Calculated properties

Within rev-vdW-DF2, Al(N(CH3)2)(acac) adsorbed on Al-terminated NiAl(100) (acac: acetylacetonate) is found to have a r(Al–N) within the adsorbate of 1.79 angstrom and a r(C–N) within the adsorbate of 1.45 angstrom.